First-principles data

PBEsol predicts that the (010) surface of PtNiCu6 [C2/m] (3.6 Å film) has a workfunction of 5.0 eV. r2SCAN+SOC gives the (111) surface of Rh3Ga [Pm-3m] (13.1 Å thick layer) a mean density of states in a window of roughly ±0.2 eV centred on EF of 1.156 states/eV per atom. HSE06 predicts that CoCuPt2NiAl5 [Amm2] has an atomic volume of 13 A^3/atom. PBEsol predicts that In2GaSb3 [Imm2] has an atomic volume of 33 A^3/atom.